First-principles data

| compound | system | theory | remark | result |
|---|---|---|---|---|
| β-ZrF₄(100) slab with one ZrF₄ unit added | ligand transfer F* + BCl3 → Cl* + BFCl2, which hands Cl to the added Zr atom (originally bonded to 6 F), lateral cell area of 1.54 nm² | rev-vdW-DF2//r²SCAN+rVV10 | not checked against measurements | energy of the deepest well located, relative to the separated reactants -0.65 eV; reaction energy from the most strongly bound state found to the separated products 0.39 eV |
| alpha-AlF₃ (011̄2), 5-fold coordinated site | ligand transfer F* + Al(C2H5)3 → C2H5* + AlF(C2H5)2, which hands C2H5 to a top Al atom (originally bonded to 5 F), lateral cell area of 1.92 nm² | HSE06-D3(BJ)//r²SCAN+rVV10 | not checked against measurements | energy of the deepest well located, relative to the separated reactants -2.31 eV |